We ran ωB97X-D3(BJ) on the transition state of the gas-phase silylation Co(Me-amd)2 + SiH4 → Co(Me-amd)(SiH3) + HMe-amd (quartet path; HMe-amd: N,N'-dimethylacetamidine, Me-amd: N,N'-dimethylacetamidinate) and found that its H-N distance (forming bond) is 1.43 Å and its H-N Mayer bond order (forming bond) is 0.24.